LaCu2SnSb (#129); MACE-MPA-0 (machine-learned potential); frequency of the lowest Γ-point optical mode (negative values denote imaginary frequencies) -47.13 cm⁻¹